Computed values

- NaMg2AlS4 [I-42m]: r2SCAN meta-GGA net spin moment 0.00 μB per atom